Within transition-state theory with Eckart tunneling on ωB97M-V//ωB97X-D3(BJ), the protolytic elimination of CH₄ from SiCl(CH₃)₃ + HCOOH to form SiCl(CH₃)₂(OCHO) in the gas phase (remark: this method missed its lab check on rates) is found to have a log10 of the rate constant in cm³ molecule⁻¹ s⁻¹ (100 °C, high-pressure limit) of -36.2, a log10 of the rate constant in cm³ molecule⁻¹ s⁻¹ (200 °C, high-pressure limit) of -31.8, a log10 of the rate constant in cm³ molecule⁻¹ s⁻¹ (300 °C, high-pressure limit) of -28.9 and a log10 of the rate constant in cm³ molecule⁻¹ s⁻¹ (400 °C, high-pressure limit) of -26.8.
Within transition-state theory with Eckart tunneling on CCSD(T)//ωB97X-D3(BJ), the gas-phase silylation reaction AlCl₃ + SiHCl₃ → Al(SiCl₃)Cl₂ + HCl (remark: not checked against measurements) is found to have a log10 of the rate constant in cm³ molecule⁻¹ s⁻¹ (100 °C, high-pressure limit) of -38.9, a log10 of the rate constant in cm³ molecule⁻¹ s⁻¹ (200 °C, high-pressure limit) of -33.8, a log10 of the rate constant in cm³ molecule⁻¹ s⁻¹ (300 °C, high-pressure limit) of -30.4 and a log10 of the rate constant in cm³ molecule⁻¹ s⁻¹ (400 °C, high-pressure limit) of -28.0.
the gas-phase abstraction Ir(EtCp)(chd) + H → Ir(cyclo[C(CH2CH2)CHCHCHCH])(chd) + H2 (chd: 1,3-cyclohexadiene) was studied in transition-state theory with Eckart tunneling on ωB97M-V//ωB97X-D3(BJ) (remark: not checked against measurements), where its log10 of the rate constant in cm³ molecule⁻¹ s⁻¹ (100 °C, high-pressure limit) equals -16.4, its log10 of the rate constant in cm³ molecule⁻¹ s⁻¹ (200 °C, high-pressure limit) equals -15.3, its log10 of the rate constant in cm³ molecule⁻¹ s⁻¹ (300 °C, high-pressure limit) equals -14.5 and its log10 of the rate constant in cm³ molecule⁻¹ s⁻¹ (400 °C, high-pressure limit) equals -13.9.
Within transition-state theory with Eckart tunneling on ωB97M-V//ωB97X-D3(BJ), the abstraction Al(CH₃)₂Cl(g) + H(g) → Al(CH₂)(CH₃)Cl(g) + H₂(g) is found to have a log10 of the rate constant in cm³ molecule⁻¹ s⁻¹ (100 °C, high-pressure limit) of -15.0, a log10 of the rate constant in cm³ molecule⁻¹ s⁻¹ (200 °C, high-pressure limit) of -14.1, a log10 of the rate constant in cm³ molecule⁻¹ s⁻¹ (300 °C, high-pressure limit) of -13.4 and a log10 of the rate constant in cm³ molecule⁻¹ s⁻¹ (400 °C, high-pressure limit) of -13.0.
the gas-phase oxidative addition Rh(C2H4)2(acac) + NH3 → RhH(C2H4)2(acac)(NH2) (acac: acetylacetonate) was studied in transition-state theory with Eckart tunneling on ωB97M-V//ωB97X-D3(BJ) (remark: this method missed its lab check on rates; may be far slower at low pressure), where its log10 of the rate constant in cm³ molecule⁻¹ s⁻¹ (100 °C, high-pressure limit) equals -35.5, its log10 of the rate constant in cm³ molecule⁻¹ s⁻¹ (200 °C, high-pressure limit) equals -30.7, its log10 of the rate constant in cm³ molecule⁻¹ s⁻¹ (300 °C, high-pressure limit) equals -27.6 and its log10 of the rate constant in cm³ molecule⁻¹ s⁻¹ (400 °C, high-pressure limit) equals -25.3.
Within transition-state theory with Eckart tunneling on PW6B95-D3(BJ)//ωB97X-D3(BJ), the abstraction Zn(C₂H₅)₂(g) + OH(g) → Zn(CH₃CH)(C₂H₅)(g) + H₂O(g) (remark: in ωB97M-V at 300 °C it's limited by collisions, so only an upper bound; overstated, as the saddle lies below the reactants) is found to have a log10 of the rate constant in cm³ molecule⁻¹ s⁻¹ (100 °C, high-pressure limit) of -9.2, a log10 of the rate constant in cm³ molecule⁻¹ s⁻¹ (200 °C, high-pressure limit) of -9.2, a log10 of the rate constant in cm³ molecule⁻¹ s⁻¹ (300 °C, high-pressure limit) of -9.2 and a log10 of the rate constant in cm³ molecule⁻¹ s⁻¹ (400 °C, high-pressure limit) of -9.3.
the gas-phase protolysis GaF3 + HCl → GaClF2 + HF was studied in transition-state theory with Eckart tunneling on r2SCAN-D4//ωB97X-D3(BJ) (remark: the same calculation in ωB97M-V missed its lab check on rates; overstated, as the saddle lies below the reactants), where its log10 of the rate constant in cm³ molecule⁻¹ s⁻¹ (100 °C, high-pressure limit) equals -9.4, its log10 of the rate constant in cm³ molecule⁻¹ s⁻¹ (200 °C, high-pressure limit) equals -9.3, its log10 of the rate constant in cm³ molecule⁻¹ s⁻¹ (300 °C, high-pressure limit) equals -9.4 and its log10 of the rate constant in cm³ molecule⁻¹ s⁻¹ (400 °C, high-pressure limit) equals -9.5.
Within transition-state theory with Eckart tunneling on CCSD(T)//ωB97X-D3(BJ), the protolytic elimination of HF from MoO₂F₂ + HCl to form MoO₂ClF in the gas phase (remark: the same calculation in ωB97M-V missed its lab check on rates; its basis overbinds saddles with such heavy atoms, so the barrier is probably too low) is found to have a log10 of the rate constant in cm³ molecule⁻¹ s⁻¹ (100 °C, high-pressure limit) of -18.2, a log10 of the rate constant in cm³ molecule⁻¹ s⁻¹ (200 °C, high-pressure limit) of -17.1, a log10 of the rate constant in cm³ molecule⁻¹ s⁻¹ (300 °C, high-pressure limit) of -16.4 and a log10 of the rate constant in cm³ molecule⁻¹ s⁻¹ (400 °C, high-pressure limit) of -15.9.